Simulation summary

[DFT-r2SCAN] rhombohedral intermetallic Mg3TiRh4 (R-3m, no. 166): worst-axis ρ0λ = 12.6 ×10⁻¹⁶ Ω m²
[DFT-r2SCAN] rhombohedral Y2NaSbO6 (R3, no. 146): electron density-of-states effective mass = 0.55 m_0, NC (300 K) = 1e+19 cm⁻³, energy separation between the two lowest conduction bands = 2.35 eV, hole effective mass = 10 m_0, effective hole mass for density of states calculations = 24 m_0, valence-band effective DOS at 300 K = 2.9e+21 cm⁻³